Calculations on tetragonal NiTa4B (space group P4/mcc) with DFT (r2SCAN) yield a modulus of rigidity of 140 GPa, a modulus of elasticity of 352 GPa, a Poisson's ratio σ of 0.26, a theoretical density of 15.2 g/cm³, a hydrostatic bulk modulus of 243 GPa and an elastic anisotropy (universal index) of 0.05.